Calculated properties

Cu2In2O5 in Pna21 was studied in r²SCAN shifted to the HSE06 gap, where its refractive index at 589 nm (along a) equals 2.30, its refractive index at 589 nm (along b) equals 2.13 and its refractive index at 589 nm (along c) equals 2.29.